Calculations on a (010)-oriented surface of GaLi2 in Cmcm, #63 (slab thickness = 14.0 Å) with PBEsol+D3(BJ) yield an electronic DOS in a window of about ±0.2 eV centered on the Fermi energy of 0.377 states/eV per atom.

With PBE, we obtain for the (010) surface of GeSiO4 in Pc (7.1 Å film) a surface energy of 1.37 J m⁻².

With PBEsol, we obtain for a neutral Ga-on-N antisite (site 1 of 6) in InGa2N3 in P3m1 (36-atom cell) a mean outward displacement of first-shell atoms from the defect site of 0.351 Å and a maximum host-atom displacement Δr_max of 0.363 Å.

With PBE, we obtain for a (001)-oriented surface of rock-salt BrNa (slab thickness = 5.9 Å) a calculated Eg (direct) of 4.409 eV. In experiments on bulk BrNa (NaCl structure, Fm-3m), the band gap is 7.5 eV.

Calculations on a (10-10)-oriented surface of 4H-CSi (10.7 Å thick hydrogen-passivated film) with PBEsol yield a calculated Eg (direct) of 2.451 eV. Experiment gives bulk CSi (cubic, F-43m) a smallest direct gap of 6.0 eV (300 K).

Calculations on a (111)-oriented film of Ag3In (about 10 Å thick, with cadmium in place of the outermost silver) with LDA yield a work function φ of 4.27 eV.

Calculations on As_Si (14-fold site) in Ge2Si2TiZr in C2, #5 (1/12 substitution) with PBEsol yield a lattice parameter a of 5.024 Å, a b-axis lattice constant of 8.592 Å, a c-axis lattice parameter of 5.078 Å, an average distance from the dopant site to its 14 nearest neighbors of 2.963 Å and an atomic volume change ΔΩ/Ω0 of 0.379 %.

Calculations on Cd_Al (3-fold site) in Al3Ni in R-3m, #166 (8.33% Cd-doped) with PBE yield a lattice parameter a of 2.876 Å, a c-axis lattice parameter of 25.12 Å, an average distance from the dopant site to its 3 nearest neighbors of 2.666 Å and an atomic volume change ΔΩ/Ω0 of 2.924 %.

With PBEsol, we obtain for a (110)-oriented surface of Ag2Sr in Imma, #74 (slab thickness = 8.0 Å) an average nearest-neighbor distance of 2.894 Å, a distance between the top and bottom atomic planes of the slab of 7.200 Å and a shortest interatomic distance of 2.723 Å.

Calculations on C_N (next to 2 Hf and 4 Zr) in ordered Hf0.75Zr0.25N in P4/mmm, #123 (1/16 substitution) with r²SCAN yield a substitution energy of 1.35 eV.

Calculations on As substituting for Se in NbSSe in P-6m2 (1 in 8) with PBE+D3(BJ) (remark: doubtful) yield an electronic DOS in a window of about ±0.4 eV centered on the Fermi energy of 0.735 states/eV per atom.

With PBE, we obtain for Zn substituting for Hg in Mg5Hg3 in P63/mcm (1 in 12) a lattice parameter a of 8.339 Å, a c-axis lattice parameter of 5.827 Å, an average distance from the dopant site to its 11 nearest neighbors of 3.011 Å and an atomic volume change ΔΩ/Ω0 of -0.902 %.

With HSE06@PBE, we obtain for an atomically thin sheet of BiSSbSeTe an E_vac − E_VBM of 6.02 eV.

Calculations on the (010) surface of BiSb3Se2Te4 in Cm (6.3 Å film) with PBEsol yield an E_vac − E_VBM of 4.68 eV.

Calculations on neutral V_Ba (10-fold site) in Ba3MoO8Ti in R3m, #160 (pure-element reservoirs, 26-atom supercell) with PBEsol yield a formation enthalpy of 9.17 eV.

With PBE, we obtain for Bi_Ge in GeMgN2 in P3m1, #156 (biaxially strained by -0.5% in the ordered crystal's own (0001) plane, 1 out of 9) a lattice parameter a of 3.228 Å, a c-axis lattice parameter of 5.486 Å, an average distance from the dopant site to its nearest neighbor of 2.083 Å and an atomic volume change ΔΩ/Ω0 of 1.191 %.